Computed values

## V-Mn-Ga compound VMn5Ga2 [I4/mmm]
r2SCAN results
volume per atom: 14.3 Å³/atom

## palladium selenide Pd3Se4 [Fd-3m]
r2SCAN results
remark: metallic, and in good metals electrons carry most of the heat
electronic thermal conductivity LσT at 300 K (Wiedemann–Franz): 13 W/m·K
bulk/shear modulus ratio: 5.94
longitudinal elastic wave velocity (vl): 4.05 km/s
transverse acoustic velocity: 1.50 km/s
average sound speed v_avg: 1.70 km/s
Debye characteristic temperature: 184 K
glass limit of κ_lat: 0.52 W/m·K